G0W0 from r2SCAN + r2SCAN relaxation energies run on β-Si3N4 [P6_3/m, no. 176], Zr_Si (remark: less sure for a partly filled d or f shell; a charge may not be stable; an unsure finite-size correction; the carriers may be the host's own; the host's gap may be too narrow; not converged with the cell's size; not checked against measurements) finished: (-4/-2) CTL above the VBM = 6.05 eV